Simulation summary

formula	system	functional	remark	thermochemical threshold energy at 0 K [eV]
the gas-phase ion-pair formation e⁻ + WF5(OH) → WF5⁺ + OH⁻ + e⁻	-	ωB97M-V//ωB97X-D3(BJ)	not checked against measurements	11.47
the gas-phase dissociative ionization e⁻ + Ta(OEt) → Ta⁺ + OEt + 2 e⁻	-	ωB97M-V//ωB97X-D3(BJ)	not checked against measurements; an atom's spin-orbit lowering may be too small; a structure keeps a stray imaginary mode	11.92
the gas-phase dissociative ionization e⁻ + Si(NH2)(OMe)3 → Si(NH2)(OMe)2⁺ + OCH3 + 2 e⁻	-	r2SCAN-D4//ωB97X-D3(BJ)	not checked against measurements	10.87
the gas-phase dissociative ionization e⁻ + IrCp(CO)(OH2) → IrCp(CO)⁺ + H2O + 2 e⁻	-	ωB97M-V//ωB97X-D3(BJ)	not checked against measurements	7.72
gas-phase DI process e⁻ + TaO(OH)₃ → 2e⁻ + TaO(OH)₂⁺ + OH	-	r2SCAN-D4//ωB97X-D3(BJ)	not checked against measurements	13.18
the gas-phase ion-pair formation e⁻ + aniline → Ph⁺ + NH2⁻ + e⁻	-	B2GP-PLYP-D3(BJ)//ωB97X-D3(BJ)	not checked against measurements	11.93
gas-phase dissociative ionization e⁻ + tBuCHO → (CH3)3CCO⁺ + H + 2 e⁻	parent molecule: 2,2-dimethylpropanal	PBE0-D3(BJ)//ωB97X-D3(BJ)	-	10.15
I-loss channel forming SiHFI⁻ in DEA to gaseous SiHFI₂	-	r2SCAN-D4//ωB97X-D3(BJ)	not checked against measurements	0.89
H-loss channel forming GeH(C₂H₄)⁻ in DEA to gaseous GeH₂(C₂H₄)	-	B2GP-PLYP-D3(BJ)//ωB97X-D3(BJ)	not checked against measurements	1.32
gas-phase dissociative ionization e⁻ + Ru(acac) → Ru + acac⁺ (rearranged) + 2 e⁻	acac: acetylacetonato	r2SCAN-D4//ωB97X-D3(BJ)	not checked against measurements; a ground state's spin is unsure; an atom's spin-orbit lowering may be too small	11.83
gas-phase dissociative electron attachment e⁻ + CuCp(NH3) → CuCp⁻ + NH3	-	r2SCAN-D4//ωB97X-D3(BJ)	not checked against measurements; a structure keeps a stray imaginary mode	0.60
the gas-phase dissociative ionization e⁻ + GaMe(OH)2 → GaMe(OH) + OH⁺ + 2 e⁻	-	CCSD(T)//ωB97X-D3(BJ)	not checked against measurements	17.51
the gas-phase dissociative electron attachment e⁻ + ZnMePh → ZnPh⁻ + CH3	-	B2GP-PLYP-D3(BJ)//ωB97X-D3(BJ)	not checked against measurements	1.95
gas-phase dissociative electron attachment e⁻ + InCl(OEt) → In(OEt)⁻ + Cl	-	PBE0-D3(BJ)//ωB97X-D3(BJ)	not checked against measurements	1.86
Cl-loss channel forming RhClBr⁻ in DEA to gaseous RhCl₂Br	-	ωB97M-V//ωB97X-D3(BJ)	not checked against measurements; a ground state's spin is unsure	-1.44
gas-phase ion-pair formation e⁻ + SbH2(OEt) → SbH2⁻ + OEt⁺ (rearranged) + e⁻	-	r2SCAN-D4//ωB97X-D3(BJ)	not checked against measurements	7.67
gas-phase dissociative ionization e⁻ + Si(OtBu) → Si + OtBu⁺ (rearranged) + 2 e⁻	-	r2SCAN-D4//ωB97X-D3(BJ)	not checked against measurements	10.39
process SnO(g) + e⁻ → Sn⁺(g) + O(g) + 2e⁻	-	PBE0-D3(BJ)//ωB97X-D3(BJ)	not checked against measurements	12.29
gas-phase ion-pair formation e⁻ + WCl5(PMe3) → WCl4(PMe3)⁺ + Cl⁻ + e⁻	-	ωB97M-V//ωB97X-D3(BJ)	not checked against measurements	6.49
gas-phase DI process e⁻ + Sn(NH₂)₄ → 2e⁻ + Sn(NH₂)₃⁺ + NH₂	-	ωB97M-V//ωB97X-D3(BJ)	not checked against measurements; a structure keeps a stray imaginary mode	9.70
the gas-phase dissociative electron attachment e⁻ + SiHCl2 → SiCl2 + H⁻	-	r2SCAN-D4//ωB97X-D3(BJ)	not checked against measurements	1.53
gas-phase DEA reaction WCl₂Br₃ + e⁻ → WClBr₃ + Cl⁻	-	B2GP-PLYP-D3(BJ)//ωB97X-D3(BJ)	not checked against measurements	-0.67
gas-phase dissociative ionization e⁻ + PCl2(SMe) → PCl(SMe) + Cl⁺ + 2 e⁻	-	ωB97M-V//ωB97X-D3(BJ)	not checked against measurements	16.35
gas-phase dissociative ionization e⁻ + AlCl3(py) → AlCl2(py) + Cl⁺ + 2 e⁻	py: pyridine	r2SCAN-D4//ωB97X-D3(BJ)	not checked against measurements	18.24
process SOF₄(g) + e⁻ → SOF₃(g) + F⁺(g) + 2e⁻	-	r2SCAN-D4//ωB97X-D3(BJ)	not checked against measurements	21.06
the gas-phase dissociative electron attachment e⁻ + ZrH → Zr + H⁻	-	ωB97M-V//ωB97X-D3(BJ)	not checked against measurements; a ground state's spin is unsure; an atom's spin-orbit lowering may be too small	1.74
electron-impact cracking of SiCl₃(OH) gas to SiCl₂(OH)⁺ + Cl + 2e⁻	-	PBE0-D3(BJ)//ωB97X-D3(BJ)	not checked against measurements	12.28
the gas-phase dissociative electron attachment e⁻ + Ga(O)Me → GaO + CH3⁻	-	B2GP-PLYP-D3(BJ)//ωB97X-D3(BJ)	not checked against measurements	3.16
reaction Cu(NH₃)(g) + e⁻ → Cu(g) + NH₃⁺(g) + 2e⁻	-	ωB97M-V//ωB97X-D3(BJ)	not checked against measurements	10.64
gas-phase ion-pair formation e⁻ + GeCl4(NMe3) → GeCl4⁻ + NMe3⁺ + e⁻	-	ωB97M-V//ωB97X-D3(BJ)	not checked against measurements	6.05
gas-phase DI process e⁻ + Hf(NCO)₂ → 2e⁻ + Hf(NCO)⁺ + NCO	-	B2GP-PLYP-D3(BJ)//ωB97X-D3(BJ)	not checked against measurements	12.26
process SiHBrI₂(g) + e⁻ → SiHBrI(g) + I⁺(g) + 2e⁻	-	B2GP-PLYP-D3(BJ)//ωB97X-D3(BJ)	not checked against measurements	13.26